TiCu2 (No. 191)
functional: MS2
atomic volume: 13 Å^3/atom

Ag2HgGeTe2S2 (No. 5)
functional: HSE06
atomic volume: 27 Å^3/atom

ordered Mg0.25Hg0.75S0.5Te0.5 (No. 160), (0001)-plane biaxial strain: -2%
functional: HSE06
atomic volume: 29 Å^3/atom

CoMn3Ni4 (No. 123)
functional: MACE-MPA-0 (machine-learned potential)
remark: not the ground state
atomic volume: 12 Å^3/atom

Mg2Cd2Hg2TeS5 (C2), +1.5% uniaxial strain along [010]
functional: r2SCAN
atomic volume: 26 Å^3/atom

MgCd2S2Se (Imm2), at 2 GPa
functional: r2SCAN-L
atomic volume: 25 Å^3/atom

ZnHfN2 (No. 141)
functional: PET-OMat-S (machine-learned potential)
atomic volume: 12 Å^3/atom

B4AlSb3As2 (No. 44), [001] axis strained uniaxially by +0.75%
functional: r2SCAN
atomic volume: 18 Å^3/atom